Simulation summary

Zn2PtO4 (P4322) was studied in r2SCAN, where its single-crystal elastic constant C11 equals 259 GPa, its single-crystal elastic constant C12 equals 131 GPa, its single-crystal elastic constant C13 equals 147 GPa, its single-crystal elastic constant C33 equals 243 GPa, its single-crystal elastic constant C44 equals 68.6 GPa and its single-crystal elastic constant C66 equals 50.7 GPa. Within r2SCAN+rVV10, Bi3Te (Pmmn, no. 59) is found to have a Te 5p PDOS per atom integrated over occupied states of 4.2 and an E_F-referenced center of mass of the occupied Te 5p partial DOS of -3.30 eV. Within r2SCAN+rVV10, Rb2IrBr2Cl4 (I4/mmm) is found to have an intraband plasma frequency of 1.29 eV, an rms band velocity at the Fermi level of 1.70 ×10⁵ m/s, a resistivity–mean free path product (ρλ) of 55.2 ×10⁻¹⁶ Ω m², an ω_p,min of 1.26 eV, an ω_p,max of 1.35 eV and a resistivity × MFP along the best axis of 50.2 ×10⁻¹⁶ Ω m². Within r2SCAN, Zr5TaRu4 (P4/mmm, no. 123) is found to have an average volume per atom of 17.9 Å3/atom. CaMoF5 (P21/c) was studied in r2SCAN+U, where its effective mass of electrons equals 1.50 m_0. Within r2SCAN, Ce2Co4GeP3 (P-4m2, no. 115) is found to have a distance between the nearest cobalt and phosphorus atoms of 2.26 Å, a distance between the nearest cobalt and germanium atoms of 2.30 Å and a distance between the nearest cerium and cobalt atoms of 2.99 Å. Within r2SCAN, Mn2FeCo (F-43m, no. 216) is found to have a color coordinate L* of 78, an a* (CIELAB colour) of -2, a b* value of -1 and a CIE 1976 a,b chroma of 2. Within r2SCAN, Ti5Al11 (P4mm, no. 99) is found to have an intraband plasma frequency of 2.95 eV, an rms band velocity at the Fermi level of 3.65 ×10⁵ m/s, a resistivity–mean free path product (ρλ) of 22.6 ×10⁻¹⁶ Ω m², an ω_p,min of 1.58 eV, an ω_p,max of 3.43 eV and a resistivity × MFP along the best axis of 16.9 ×10⁻¹⁶ Ω m². Within r2SCAN, Ti4TaNb (P-1, no. 2) is found to have a Fermi-level DOS projected onto Ti 3d orbitals (per eV per Ti atom) of 1.24, a Fermi-level DOS projected onto Ta 5d orbitals (per eV per Ta atom) of 0.80 and a Fermi-level DOS projected onto Nb 4d orbitals (per eV per Nb atom) of 0.92. Li3Tl3CrBr8 (C2/m, no. 12) was studied in r2SCAN+U+rVV10 shifted to the HSE06 gap, where its zero-frequency electronic refractive index equals 2.00, its optical dielectric constant equals 4.01, its refractive index n (λ = 589 nm) equals 2.09, its static electronic birefringence equals 0.110, its refractive-index anisotropy at 589 nm equals 0.118 and its direct optical absorption onset E_onset at 1 μm⁻¹ equals 2.27 eV. Mg2Ag3Ga3 (Pmmm) was studied in r2SCAN, where its Ag 4d PDOS per atom integrated over occupied states equals 9.8, its E_F-referenced center of mass of the occupied Ag 4d partial DOS equals -5.46 eV, its Ga 4s PDOS per atom integrated over occupied states equals 1.4, its E_F-referenced center of mass of the occupied Ga 4s partial DOS equals -6.16 eV, its Ga 4p PDOS per atom integrated over occupied states equals 2.7 and its E_F-referenced center of mass of the occupied Ga 4p partial DOS equals -3.41 eV. SRO (Cm, no. 8) was studied in r2SCAN, where its average atomic basin volume of strontium from Bader analysis equals 16.3 Å3, its average atomic basin volume of ruthenium from Bader analysis equals 10.3 Å3 and its average atomic basin volume of oxygen from Bader analysis equals 12.4 Å3.